DFT results

| Crystal | Case | Method | Remark | ε(0/-2) − E<sub>VBM</sub> (monoclinic HfO<sub>2</sub>) [eV] |
|---|---|---|---|---|
| W on Hf's site near the interface of monoclinic HfO2(001) on amorphous SiO2 | 1.1 Å into the monoclinic HfO2 from interface 2, at a site bonded to 7 O | r2SCAN | one site in one model; a metastable level in HSE06; includes a wider rearrangement of the stack; the same calculation in HSE06 missed its lab check | 4.39 |